{"formula": "FePd5", "sg": "Cmmm", "xc": "r²SCAN", "modulus of elasticity in shear [GPa]": 66, "Young's modulus of elasticity [GPa]": 177}
{"formula": "Al5Si18C20PN4", "sg": "Pm", "xc": "r²SCAN", "modulus of elasticity in shear [GPa]": 181, "Young's modulus of elasticity [GPa]": 427}